InIr4Sc5 (110) in P4/mmm (8.8 Å film) was studied in PET-OMAD-S (machine-learned potential), where its surface energy equals 1.7 J/m^2.

Within PET-OMat-S (machine-learned potential), a neutral lithium-site vacancy in BaLiP in P-6m2 (54-atom cell, from the pure elements) is found to have a formation energy E_f of 1.2 eV.

Within HSE, BiKS2 (10-10) in P-3m1 (10.5 Å film) is found to have an ionisation energy of 5.4 eV.

Within GGA-PBEsol, AgAl2PtTi2 in P-6m2 is found to have a frequency of the lowest Γ-point optical mode (negative values denote imaginary frequencies) of 79.33 1/cm.

Within r²SCAN, Al2Mo5Ti in P-4m2 is found to have a N(E) within ~0.4 eV of EF of 0.590 states/eV per atom.

Sc2Te3 (001) in Fddd (6.1 Å film) was studied in HISS (remark: doubtful: it includes the strain energy of another functional's geometry), where its surface energy equals 0.4 J/m^2.

WRu4Al3 in I4/mmm was studied in HSE, where its N(E) within ~0.4 eV of EF equals 0.218 states/eV per atom.

Within GGA-PBEsol, CaGe2Rh2 (100) in P4/nmm (8.4 Å film) is found to have a computed band gap of 0.0 eV.

Within RS-DDH+SOC, IO4Tl in I41/a is found to have a computed largest Eg near the Fermi energy of 3.864 eV and a computed occupied-unoccupied gap of 3.864 eV.

ordered Cs0.5Rb0.5Ag3Te1.5S0.5 in Cm was studied in GGA-PBEsol, where its bulk modulus K equals 13 GPa.

Within GGA-PBEsol, Fe6Nb6O23S in P1 (remark: not the ground state) is found to have an a-axis length of 7.768 Å, a unit-cell edge length b of 7.955 Å and a cell length c of 8.507 Å.

Cd substituting for Cu (site 1 of 2) in PtCu6Zn in P-6m2 (1 in 18) was studied in GGA-PBEsol, where its N(E) within ~0.4 eV of EF equals 0.351 states/eV per atom.

A (110) film of Bi3SbS6 (about 8 Å thick (on the ordered crystal's own axes), with Se for the outermost S) was studied in HSEsol, where its electron affinity equals 4.4 eV.

Within r²SCAN, Sc substituting for Ti in baddeleyite-type TiO2 in P21/c (1 in 8) is found to have an a-axis length of 4.854 Å, a unit-cell edge length b of 4.896 Å, a cell length c of 5.050 Å, a mean distance between the dopant and its 7 nearest neighbours of 2.120 Å and an atomic volume change ΔΩ/Ω0 of 1.794 %.

InSe2 in C2/m was studied in HLE16, where its computed band gap equals 0.8 eV.

Within mBEEF, the (010) surface of MgY2F8 in C2/m (10.5 Å film) (remark: doubtful: it includes the strain energy of another functional's geometry) is found to have a surface energy of 0.7 J/m^2.